Simulation summary

Within r²SCAN, In3 Ni2 Y1 in P6/mmm is found to have a g(E<sub>F</sub>) of 0.51 per eV per atom. Au1 Ga4 Rh5 in P4/mmm was studied in r²SCAN, where its ε<sub>1</sub> at 633 nm equals 1.7 and its Im(ε) at 633 nm equals 18.